Calculated properties

With r²SCAN+rVV10, we obtain for the reaction O-Sc(C5H5)2* + H2O → O-Sc(C5H5)(OH)* + CpH (co-reactant's ligand exchange; following O-H* + ScCp3 → O-Sc(C5H5)2* + CpH; the grafted Sc is bonded to one O and one OH of the surface) on (101) surface of α-cristobalite SiO2 with 4.9 Q³ silanols per nm² (cell area 1.63 nm²) a calculated E_gap (thin slab, incl. surface states, after reaction, any gas product removed) of 3.97 eV.
Calculations on the etch step HCl(g) → Cl (on 1 Zr) + H (on 1 O) (HCl splitting its H-Cl bond, starting over Zr and O) on hydroxylated monoclinic ZrO2(-111) with terminal OH at 2.3, bridging OH at 2.3 and H2O at 2.3 per nm² (cell area 1.33 nm²) with r²SCAN+rVV10 yield a calculated electronic band gap of the thin slab prior to the step, with surface states included of 4.48 eV and a calculated thin-slab band gap including surface states with the products adsorbed of 4.44 eV.
Calculations on the etch step CHF3(g) → CF2 (near the surface, with no covalent bond to it) + F (on 2 Ga) + H (on 1 O) (CHF3 breaking its C-F bond) on uncovered (010) surface of beta-phase Ga2O3 (cell area 1.37 nm²) with HSE06-D3(BJ)//r²SCAN+rVV10 (remark: the surface is metastable, as it has a lower form) yield a calculated electronic band gap of the thin slab prior to the step, with surface states included of 3.06 eV, a pre-reaction highest occupied energy level of the slab with respect to vacuum of -7.21 eV, a lowest unoccupied level of the slab relative to the vacuum level before reaction of -4.16 eV and a calculated thin-slab band gap including surface states with the products adsorbed of 3.04 eV.